DFT results

Task: estimate the r2SCAN+rVV10 result for AgCu16Hg8Si7Te24S8 [Cm].
Answer: bulk modulus 58 GPa

Task: estimate the r2SCAN meta-GGA result for hexagonal CrTa₃S₆ [P6₃22].
Answer: bulk modulus 92 GPa